formula, space group, system, functional, "distance from the Au atom to its nearest neighbour, O (charge -2) [Å]", displacement of the Au atom from the lattice site (charge -2) [Å], "distance from the Au atom to its nearest neighbour, O (charge -3) [Å]", displacement of the Au atom from the lattice site (charge -3) [Å]
HfZrO4, P21, "Au on Zr's site, an ordered alloy", DD-RSH-CAM, 2.08, 0.24, 2.07, 1.01